At the LC-ωPBE-D3(BJ)/SMD//B3LYP-D4 level, the aqueous cleavage of the Si-O bond of Si(OPO(OH)2)(OSiH3)2-OSiH3 (a cluster model of SiO2) by HF2⁻ (3 further explicit waters, etchant at 1 mol/L, associative path) (remark: this method missed its lab check) shows a Gibbs energy change from the separated reactants to the first intermediate (adduct) at 25 °C of 0.8 kJ/mol.
At the r²SCAN-D4/SMD//B3LYP-D4 level, the breaking of the In-O bond in [In(OH)$_3$-OSi(OH)$_3$]⁻ (a model cluster for indium silicate) by H$_3$PO$_4$ in aqueous solution (3 additional explicit H₂O, etchant at 1 mol L⁻¹, path starting with binding of the new group at the metal center) (remark: this method missed its lab check; a structure keeps a stray imaginary mode; includes the metal's uptake of water; the metal may hold too few waters; forms with a further bridge, which can be much lower, were left out) shows a G$_{rel}$ of the 1st intermediate (intact bond, new metal-bound group other than H2O, T = 25 °C, referenced to separated reactants) of -83.5 kJ/mol.